Calculated properties

A Ga atom (bonded to 4 O; 2.92 Å from the defect) at interstitial H (charge +1; as a hydroxyl; nearest metals Ga at 2.3 Å, Ga at 2.4 Å, Zn at 2.6 Å, Zn at 2.6 Å and Ga at 2.9 Å) in amorphous InGaZnO4 was studied in LAK on r2SCAN geometries (remark: such values missed their lab check; a learned potential made the glass), where its ⁷¹Ga C_Q equals 15.1 MHz.